At the r2SCAN+SOC level, orthorhombic BaLaCuS3 in Pnma shows a valence spin splitting of 0.00 meV, a valence spin splitting coefficient α of 0.00 eV Å, a conduction spin splitting of 0.00 meV and a conduction spin splitting coefficient α of 0.00 eV Å. According to DFT (r2SCAN), Rb2AcReN4 in Pmn21 has a mean electron effective mass of 1.30 m_e. According to r2SCAN shifted to the HSE06 gap, triclinic Rb2Cu(H2P2O7)2·2H2O in P-1 has an onset of direct absorption at 1 per μm of 6.29 eV, a theoretical onset above band gap of 1.72 eV, an onset of direct absorption at 10 per μm of 7.00 eV, a direct absorption at 589 nm of 0.00 per μm and an efficiency of an ideal solar cell 0.5 μm thick by direct absorption of 0.0 %. At the DFT (r2SCAN) level, orthorhombic NbFeRuIr in Pmmm shows an interband ε2 (3 eV) of 30 and an interband ε2 (5 eV) of 9.8. At the r2SCAN+U shifted to the HSE06 gap level, Mg2Ni(SeO3)2Cl2 in C2/m shows a refractive index at long wavelengths of 1.82, an electronic permittivity of 3.33, a refractive index at 589 nm of 1.86, a birefringence at long wavelengths of 0.091, a birefringence at 589 nm of 0.098 and a Abbe number of 37. According to DFT (r2SCAN), rhombohedral Sr3Ag7In2 in R-3m has a unscreened plasma energy of free electrons of 3.49 eV, a lowest plasmon of 8.72 eV, a plasmonic quality −ε1/ε2 at 633 nm of 1.4, a sunlight absorbed by an opaque piece of 25 %, a daylight through a 10 nm film of 38 % and a width of hyperbolic range of 0.00 eV. According to DFT (r2SCAN), tetragonal Ni5GaP in P4/mmm has a nearest neighbours (Ni–P) of 2.21 Å, a nearest neighbours (Ni–Ga) of 2.52 Å and a nearest neighbours (Ni–Ni) of 2.52 Å. According to DFT (r2SCAN), MgPd5Si in P4/mmm has a field gradient Vzz (Mg) of -0.14 ×10²¹ V/m², a field gradient's asymmetry (Mg) of 0.00, a quadrupole coupling size (Mg) of 0.679 MHz, a highest NQR line (Mg) of 0.204 MHz, a field gradient Vzz (Si) of -0.17 ×10²¹ V/m² and a field gradient's asymmetry (Si) of 0.00. At the DFT (r2SCAN) level, monoclinic Hf4Ta2Ga3C3 in C2/c shows a formation energy of -0.8 eV/atom. At the DFT (r2SCAN) level, tetragonal Sc4Rh in I4/m shows a net magnetic moment of 0.0 μB/atom. At the DFT (r2SCAN) level, MgTiPd2Sb2 in I-42d shows a hole mass (in the ab plane) of 0.89 m_e and a hole mass (along c) of 0.79 m_e. At the DFT (r2SCAN) level, Sc5Rh4Ag in P4/mmm shows a mean Bader basin volume (Sc) of 10.5 Å³, a mean Bader basin volume (Rh) of 23.6 Å³ and a mean Bader basin volume (Ag) of 25.4 Å³. At the DFT (r2SCAN) level, cubic HfPdCu4 in F-43m shows an electrons per atom (filled shells, Hf 5d) of 3.2, a band centre from the Fermi level (filled shells, Hf 5d) of -2.71 eV, an electrons per atom (filled shells, Pd 4d) of 9.3, a band centre from the Fermi level (filled shells, Pd 4d) of -3.13 eV, an electrons per atom (filled shells, Cu 3d) of 9.7 and a band centre from the Fermi level (filled shells, Cu 3d) of -3.25 eV. According to hybrid DFT (HSE06), monoclinic Bi3(O2)(PO4)3 in C2 has a sizes of the largest moments within atomic spheres (O) of 0.56 μB. At the DFT (r2SCAN) level, tetragonal BaMgAu2Al in I-4m2 shows a colour CIELAB (L*) of 85, a colour CIELAB (a*) of 2, a colour CIELAB (b*) of 5 and a colour CIELAB (C*) of 5. At the DFT (r2SCAN) level, rhombohedral SrRhCu2 in R-3m shows a mean Bader charge (Sr) of 1.39 e, a mean Bader charge (Rh) of -0.86 e and a mean Bader charge (Cu) of -0.27 e.